formula; space group; system; theory; remark; result
Fe₆Co₄PdNi; P4mm; Mn incorporated on the Fe sublattice (site 6 of 6), 16.7% Mn doping; HSE06; doubtful: the cell isn't fully relaxed; "density of states within about 0.4 eV of the Fermi level 0.310 states/eV per atom; spin polarisation near the Fermi level -27.61 %; net spin moment of the cell 28.45 μB; largest spin moment on one atom 3.853 μB"
AlB₂N₂P; P3m1; -; HSE06; doubtful: the k-mesh, or the interpolation on it, may be too coarse; density of states within about 0.4 eV of the Fermi level 0.052 states/eV per atom
Zr₂Co₃Al; P6₃/mmc; -; optB88-vdW; doubtful: the average over energy may be far from the value at the Fermi level itself, and can even change the other way; density of states within about 0.4 eV of the Fermi level 0.958 states/eV per atom
Y2PtSi3; Fmmm; -; r2SCAN+SOC; -; density of states within about 0.4 eV of the Fermi level 0.335 states/eV per atom
RuPd₃Ge₄; Pm; -; r2SCAN; -; density of states within about 0.4 eV of the Fermi level 0.319 states/eV per atom
VNi14Si; P4/mmm; neutral Ni vacancy (site 2 of 5), 32-atom cell; PBEsol; -; "density of states within about 0.4 eV of the Fermi level 1.317 states/eV per atom; spin polarisation near the Fermi level -31.60 %; net spin moment of the cell 8.179 μB; largest spin moment on one atom 0.533 μB"
YZrHCl; R3m; Sc incorporated on the Y sublattice, substituted fraction x = 1/7; PBEsol; -; density of states within about 0.4 eV of the Fermi level 0.874 states/eV per atom
Ti₇WCu₈; Amm2; -; r2SCAN; -; density of states within about 0.4 eV of the Fermi level 0.590 states/eV per atom